When CeBN (space group Cmcm) is calculated with r²SCAN, the bulk modulus K is 156 GPa. We ran r²SCAN on the (1 1 0) surface of monoclinic Cs4Rb2O (space group No. 11) and found that its E_surf is 0.1 J m-2. When ScNi3Si2 (space group C2/m) is calculated with r²SCAN, the absolute ratio of negative- to positive-Grüneisen mode contributions to thermal expansion at room temperature, calculated with r²SCAN is 0.00 % and the orientationally averaged coefficient of linear thermal expansion αL at room temperature from fully quasiharmonic r²SCAN calculations is 10.1 ppm/°C. We ran HSE06 on KAlSiO4 (space group P31c) and found that its formation energy is -2.9 eV/atom. In experiments on KAlSiO4 (kaliophilite), the formation enthalpy is -2121.3 kJ/mol (298 K). We ran r2SCAN+rVV10 on AgInSiTe4 (space group I-4) and found that its computed electronic band gap is 1.7 eV. We ran r2SCAN's bands fitted to HSE06's (with spin-orbit coupling) on monoclinic Ag2MgSiSe3S (space group No. 8) and found that its Eg of the adopted band structure in HSE06 with spin-orbit interaction is 1.90 eV. When monoclinic CaTe2O5 (space group No. 14) is calculated with r²SCAN, the magnetization M is 0.0 μB/atom. We ran r²SCAN on Zn4BeS5 (space group I-4) and found that its ρ_calc is 3.89 g/cm^3, its ΔE vs. competing phases is 9 meV per atom and its atomisation energy per atom is 3.47 eV/atom. When tetragonal CuMg30MnO32 (space group No. 123) is calculated with r2SCAN+U, the volume per atom is 9 Å3/atom. When monoclinic BaGa2Ge2O8 (space group No. 14) is calculated with HSE06, the magnetization M is 0.0 μB/atom. When monoclinic Mg2CdTe3 (space group No. 9) is calculated with r2SCAN+rVV10, the r2SCAN phonon thermal conductivity in the a direction at room temperature from Boltzmann transport theory is 4.76 W/m-K, the BTE-calculated b-direction phonon thermal conductivity κph at room temperature in r2SCAN is 4.12 W/m-K, the phonon thermal conductivity along the c axis at room temperature from r2SCAN Boltzmann transport calculations is 4.76 W/m-K, the phonon mean-free-path at a normalised accumulated thermal conductivity of 0.5 at room temperature (Peierls–Boltzmann equation, r²SCAN) is 155.1 nm, the lattice contribution to the thermal conductivity at room temperature (directional average, single isotope per element, r2SCAN + BTE) is 4.54 W/m-K and the four-phonon (4ph) share of scattering among the phonons responsible for heat transport at room temperature from the Peierls–Boltzmann equation in r2SCAN is 18.0 %. When orthorhombic LiCaPd (space group No. 62) is calculated with r²SCAN, the hyperbolic bandwidth is 0.00 eV, the chroma √(a*² + b*²) is 3, the CIELAB lightness is 79, the CIELAB a* is 0.00, the b* (yellowness/blueness) is 3 and the lowest plasma energy Ep over electric-field directions is 3.48 eV. When monoclinic TiTa5C4 (space group No. 12) is calculated with the bands' velocities (r2SCAN, with PBEsol's spin-orbit correction), the unscreened free-carrier plasma energy (r2SCAN meta-GGA, any SOC correction included) is 3.01 eV. When the (0 0 1) surface of PbFCl-type ZrOS is calculated with r²SCAN, the ionization potential (IP) is 7.0 eV. We ran r²SCAN on the (1 0 1) surface of monoclinic Sc5GeSe5 (space group No. 12) and found that its E_surf is 0.6 J m-2. We ran r2SCAN+rVV10 on ilmenite-type NaBiO3 and found that its computed electronic band gap is 1.7 eV. Measurements on it find a band gap of 2.53 eV.